Q: What does Boltzmann equation in r2SCAN give for Be4Ge3O10 (space group #31) (temperature: 300)?
A: The average κL at 300 K (BTE, r2SCAN) is 19.83 W m⁻¹ K⁻¹, the lattice thermal conductivity along the least conductive direction at 300 K (r2SCAN) is 8.90 W m⁻¹ K⁻¹, the κL anisotropy (max/min) at 300 K from the r²SCAN phonon BTE is 3.40, the ⟨Γ/ω⟩ (phonon BTE, r2SCAN, 300 K) is 0.83 % and the r2SCAN BTE coherent share of κ_lat at 300 K is 4.25 %.

Task: estimate the Boltzmann equation in r2SCAN result for SnPb2GeTe4 (space group #8) (temperature: 300).
Answer: average κL at 300 K (BTE, r2SCAN) 0.70 W m⁻¹ K⁻¹, smallest eigenvalue of the κL tensor at 300 K (r2SCAN-BTE) 0.50 W m⁻¹ K⁻¹, κL anisotropy (max/min) at 300 K from the r²SCAN phonon BTE 1.73, ⟨Γ/ω⟩ (phonon BTE, r2SCAN, 300 K) 5.26 % and r2SCAN BTE coherent share of κ_lat at 300 K 27.14 %

Q: What does Boltzmann equation in r2SCAN give for Bi3La3Li6Te4O24 (space group #214) (temperature: 300)?
A: The average κL at 300 K (BTE, r2SCAN) is 0.93 W m⁻¹ K⁻¹, the smallest eigenvalue of the κL tensor at 300 K (r2SCAN-BTE) is 0.93 W m⁻¹ K⁻¹, the κL anisotropy (max/min) at 300 K from the r²SCAN phonon BTE is 1.00, the mean relative phonon linewidth at 300 K (r2SCAN) is 6.7 % and the proportion of the phonon thermal conductivity due to interband tunnelling at 300 K in r2SCAN is 76 %.

Q: What does Boltzmann equation in r2SCAN+rVV10 give for Mn3Rb2S4 (space group #72) (temperature: 300) (remark: without scattering by spins)?
A: The average κL at 300 K (BTE, r2SCAN) is 1.88 W m⁻¹ K⁻¹, the smallest eigenvalue of the κL tensor at 300 K (r2SCAN-BTE) is 1.47 W m⁻¹ K⁻¹ and the κL anisotropy (max/min) at 300 K from the r²SCAN phonon BTE is 1.50.

When CuGe2P3 (phase not stated) is measured, the thermal conductivity is 3.76 W/(m K) (300 K).
Q: What does Boltzmann equation in r2SCAN give for CuGe2P3 (space group #9) (temperature: 300)?
A: The average κL at 300 K (BTE, r2SCAN) is 38.40 W m⁻¹ K⁻¹, the smallest eigenvalue of the κL tensor at 300 K (r2SCAN-BTE) is 37.22 W m⁻¹ K⁻¹, the κL anisotropy (max/min) at 300 K from the r²SCAN phonon BTE is 1.09 and the ⟨Γ/ω⟩ (phonon BTE, r2SCAN, 300 K) is 0.70 %.

Q: What does Boltzmann equation in r2SCAN give for BeZn2O3 (space group #36) (temperature: 300)?
A: The average κL at 300 K (BTE, r2SCAN) is 20.47 W m⁻¹ K⁻¹, the lattice thermal conductivity along the least conductive direction at 300 K (r2SCAN) is 18.6 W m⁻¹ K⁻¹, the κL anisotropy (max/min) at 300 K from the r²SCAN phonon BTE is 1.18, the ⟨Γ/ω⟩ (phonon BTE, r2SCAN, 300 K) is 0.96 % and the r2SCAN BTE coherent share of κ_lat at 300 K is 1.13 %.

Q: What does Boltzmann equation in r2SCAN give for V2CdMg2O8 (space group #14) (temperature: 300)?
A: The average κL at 300 K (BTE, r2SCAN) is 1.31 W m⁻¹ K⁻¹, the smallest eigenvalue of the κL tensor at 300 K (r2SCAN-BTE) is 1.19 W m⁻¹ K⁻¹, the κL anisotropy (max/min) at 300 K from the r²SCAN phonon BTE is 1.28, the mean relative phonon linewidth at 300 K (r2SCAN) is 6.0 % and the proportion of the phonon thermal conductivity due to interband tunnelling at 300 K in r2SCAN is 63 %.

Q: What does Boltzmann equation in r2SCAN give for SiBCP (space group #156) (temperature: 300, grain: 20)?
A: The average κL at 300 K (BTE, r2SCAN) is 378.74 W m⁻¹ K⁻¹, the smallest eigenvalue of the κL tensor at 300 K (r2SCAN-BTE) is 312.11 W m⁻¹ K⁻¹, the κL anisotropy (max/min) at 300 K from the r²SCAN phonon BTE is 1.32, the ⟨Γ/ω⟩ (phonon BTE, r2SCAN, 300 K) is 0.15 %, the r2SCAN BTE coherent share of κ_lat at 300 K is 0.02 % and the isotropically averaged lattice contribution to the thermal conductivity for a crystallite size of 20 nm at 300 K (DFT, r2SCAN) is 29.8 W m⁻¹ K⁻¹.

Task: estimate the Boltzmann equation in r2SCAN+rVV10 result for half-Heusler TiNiGe (space group F-43m) (temperature: 300, grain: 20).
Answer: average κL at 300 K (BTE, r2SCAN) 26.83 W m⁻¹ K⁻¹, smallest eigenvalue of the κL tensor at 300 K (r2SCAN-BTE) 26.83 W m⁻¹ K⁻¹, κL anisotropy (max/min) at 300 K from the r²SCAN phonon BTE 1.00, ⟨Γ/ω⟩ (phonon BTE, r2SCAN, 300 K) 0.31 %, r2SCAN BTE coherent share of κ_lat at 300 K 0.29 % and direction-averaged lattice thermal conductivity κL for 20 nm grains at 300 K from dispersion-corrected r2SCAN 8.21 W m⁻¹ K⁻¹

Q: What does Boltzmann equation in r2SCAN+rVV10 give for BaCu2SnTe2Se2 (space group P3121) (temperature: 300)?
A: The average κL at 300 K (BTE, r2SCAN) is 0.98 W m⁻¹ K⁻¹, the smallest eigenvalue of the κL tensor at 300 K (r2SCAN-BTE) is 0.95 W m⁻¹ K⁻¹, the κL anisotropy (max/min) at 300 K from the r²SCAN phonon BTE is 1.05, the ⟨Γ/ω⟩ (phonon BTE, r2SCAN, 300 K) is 3.67 % and the r2SCAN BTE coherent share of κ_lat at 300 K is 18.11 %.

Q: What does Boltzmann equation in r2SCAN give for BeZnO2 (space group #122) (temperature: 300, grain: 20)?
A: The average κL at 300 K (BTE, r2SCAN) is 26.78 W m⁻¹ K⁻¹, the smallest eigenvalue of the κL tensor at 300 K (r2SCAN-BTE) is 23.50 W m⁻¹ K⁻¹, the κL anisotropy (max/min) at 300 K from the r²SCAN phonon BTE is 1.21, the ⟨Γ/ω⟩ (phonon BTE, r2SCAN, 300 K) is 0.90 %, the r2SCAN BTE coherent share of κ_lat at 300 K is 1.13 % and the isotropically averaged lattice contribution to the thermal conductivity for a crystallite size of 20 nm at 300 K (DFT, r2SCAN) is 5.8 W m⁻¹ K⁻¹.

Q: What does Boltzmann equation in r2SCAN give for Co3LaO6 (space group #63) (temperature: 300)?
A: The average κL at 300 K (BTE, r2SCAN) is 34.70 W m⁻¹ K⁻¹, the lattice thermal conductivity along the least conductive direction at 300 K (r2SCAN) is 13.45 W m⁻¹ K⁻¹, the lattice thermal conductivity anisotropy κ_max/κ_min at 300 K (r2SCAN) is 3.7, the mean relative phonon linewidth at 300 K (r2SCAN) is 0.5 % and the r2SCAN BTE coherent share of κ_lat at 300 K is 0.97 %.